## CuZn2AlTe4 (I-42m), lithium substituting for zinc
derived from HSE06 and from a hydrogen-like model (on r2SCAN+rVV10's band mass) results
energy separation between the dopant's acceptor level and the closer band edge: 0.05 eV

## GeMo2O5 (C2/c)
r2SCAN+U results
calculated band-gap energy: 3.13 eV

## Al4Cr5Se12 (P2/m)
r2SCAN+U+rVV10 results
heat of formation: -0.80 eV per atom

## Mn4NiSb2 (I4/mcm)
r²SCAN results
compression modulus: 72 GPa

## Ba9V4Sb2O24 (P-3m1)
r²SCAN results
heat of formation: -2.87 eV per atom

## Fe4CoSb2Te2 (Cm)
r²SCAN results
remark: 80% if the elements aren't told apart
fractional area of the dominant set of symmetry-equivalent faces on the Wulff polyhedron: 41 %

## NaCd2ScHf2S8 (110) surface (P2221)
r2SCAN+rVV10 results
surface energy γ: 0.55 J m⁻²

## Ga3AlN4 (Cmc21), carriers: holes
HSE results
hole mass mh along the lowest-mass direction with the HSE06 hybrid functional: 1.35 mₑ
HSE06 hole effective mass along the heaviest direction: 1.96 mₑ
assured hole density-of-states effective mass (HSE06): 2.08 mₑ
HSE06 hole complexity factor: 1.5
assured hole Fermi surface complexity factor (HSE06): 1.5
smallest HSE06 direct gap between the top two valence bands near the band edge: 0.00 eV

## L12 PtAu3 (Pm-3m), (221) surface
r²SCAN results
electron work function: 5.25 eV

## TbYPt6 (Fm-3m), hydrogen interstitial defect
r2SCAN+rVV10 results
remark: 4f moments left out
H-induced change in net cell magnetic moment (one atom added): 0.00 Bohr magnetons

## Mg3Nb6O11 (0001) surface (P-3m1)
r²SCAN results
electron work function: 3.20 eV

## Zr3Sn (010) surface (Cmcm)
r²SCAN results
electron work function: 3.71 eV